r2SCAN predicts that C on As's site next to O on As's site in zinc-blende AlAs (F-43m) (charge 0, Cs symmetry, local vibrational mode: the 10th highest of 12 found about its light atoms, mostly of atoms other than the defect's C and O, in a phonon gap) (remark: its lab check passed, but had no case like this; further local modes may be missing) has a harmonic vibrational frequency shift on substituting ¹³C for the defect's ¹²C of -0.9 cm^-1.
r2SCAN predicts that a Ca-on-Y substitution adjacent to a Si-on-Y substitution in C-type yttrium oxide (charge +1, C1 symmetry, local vibrational mode: the 4th highest of 4, mainly a stretch of O-Si) (remark: its lab check passed, but had no case like this) has a ²⁸Si→³⁰Si isotope shift of the harmonic frequency for the defect's Si atom of -3.2 cm^-1 and a change in harmonic vibrational frequency on ¹⁸O labelling of one ¹⁶O lying 1.69 Å from the Si of the defect of -20.5 cm^-1.
r2SCAN predicts that a Cl-on-Te substitution adjacent to interstitial H in zinc telluride (charge 0, C2v symmetry, local vibrational mode: the 4th highest of 4) has a harmonic wave-number shift on replacing ³⁵Cl by ³⁷Cl at the defect's Cl of -4.4 cm^-1.
r2SCAN gives a Be-on-Ga substitution adjacent to a Be-on-Ga substitution in gallium nitride (charge -1, Cs symmetry, local vibrational mode: the highest of 9) (remark: may lie within the host's longitudinal optical band) a change in harmonic vibrational frequency upon ¹⁵N labeling of one ¹⁴N located 1.70 Å from the Be of the defect of -4.4 cm^-1.
r2SCAN gives a Si-on-Ga substitution adjacent to a vacant Ga site in gallium arsenide (charge 0, Cs symmetry, local vibrational mode: the highest of 3) (remark: the ground state's spin is unsure) a ²⁸Si→³⁰Si isotope shift of the harmonic frequency for the defect's Si atom of -10.4 cm^-1.
r2SCAN gives a N-on-O substitution adjacent to a Si-on-Hf substitution in HZO (Pc, #7) (polar orthorhombic phase, Hf and Zr in alternate (001) planes, charge -1, at a 4-fold site of O, C1 symmetry, local vibrational mode: the highest of 3, mainly a stretch of Si-N) (remark: its lab check passed, but had no case like this) a ²⁸Si→³⁰Si isotope shift of the harmonic frequency for the defect's Si atom of -10.5 cm^-1, a ν_harm(¹⁵N) − ν_harm(¹⁴N) for isotopic substitution of the defect N of -18.9 cm^-1 and a change in harmonic vibrational frequency on ¹⁸O labelling of one ¹⁶O lying 1.64 Å from the Si of the defect of -2.4 cm^-1.
r2SCAN predicts that a Mg-on-Ga substitution adjacent to a Si-on-Ga substitution in gallium phosphide (charge 0, Cs symmetry, local vibrational mode: the 3rd highest of 4 found about its light atoms) has a ²⁸Si→³⁰Si isotope shift of the harmonic frequency for the defect's Si atom of -8.0 cm^-1.
r2SCAN predicts that substitutional S adjacent to interstitial O in germanium (at the measured lattice, charge +2, Cs symmetry, local vibrational mode: the 2nd highest of 3) has an isotopic shift in harmonic frequency when the defect's ¹⁶O is replaced by ¹⁸O of -15.1 cm^-1.
r2SCAN predicts that an Al-on-Zn substitution adjacent to a Sn-on-Zn substitution in zinc oxide (charge +1, Cs symmetry, local vibrational mode: the 7th highest of 7, in a phonon gap) (remark: its lab check passed, but had no case like this; the structure may be metastable in r2SCAN) has a change in harmonic vibrational frequency on ¹⁸O labelling of one ¹⁶O lying 1.79 Å from the Al of the defect of -3.6 cm^-1.
r2SCAN gives a Ca-on-Ga substitution adjacent to a N-on-O substitution in beta-gallium oxide (charge +3, at a 6-fold site of Ga and a 3-fold site of O, C1 symmetry, local vibrational mode: the highest of 2) (remark: its lab check passed, but had no case like this) a ν_harm(¹⁵N) − ν_harm(¹⁴N) for isotopic substitution of the defect N of -20.7 cm^-1.
r2SCAN predicts that B on Si's site next to interstitial O in zinc-blende SiGe (F-43m) (an ordered alloy, charge -1, C1 but nearly Cs symmetry, local vibrational mode: the highest of 6, mainly a stretch of Si-O) (remark: the structure may be metastable in r2SCAN) has an isotopic shift in harmonic frequency when the defect's ¹⁶O is replaced by ¹⁸O of -44.9 cm^-1 and an isotopic shift Δν in the harmonic approximation (³⁰Si relative to ²⁸Si at a site 1.60 Å from the O of the defect) of -7.6 cm^-1.
r2SCAN gives a vacant Ga site adjacent to interstitial H in gallium antimonide (charge -2, C3v symmetry, local vibrational mode: the 2nd highest of 2, a bend or wag of H across its bond to Sb, 2-fold degenerate) (remark: less sure, as it changed much with one k-point) a Δω_harm (H→D at the defect) of -103.7 cm^-1 and a harmonic isotopic frequency ratio ω_H/ωD (D substituted for the H atom of the defect) of 1.365.